First-principles data

Task: estimate the DFT-r2SCAN result for EuMo₂Al₄ (I4/mmm).
Answer: B_0 125 GPa